Calculated properties

LiZnScN2 in P3m1, No. 156; a learned potential, Reuss's bound at 300 K, on a structure that the potential relaxed and DFT didn't; MLIP-predicted bulk modulus (Reuss average) at 300 K: 155.0 GPa
Al2W3N6 in Cm, No. 8; a learned potential, Reuss's bound at 300 K, on a structure that the potential relaxed and DFT didn't; MLIP-predicted bulk modulus (Reuss average) at 300 K: 294.2 GPa